| formula | space group | theory | heat of formation [eV atom⁻¹] |
|---|---|---|---|
| Ag₂PdCr₂S₆ | C2/m | DFT (r2SCAN) | -0.6 |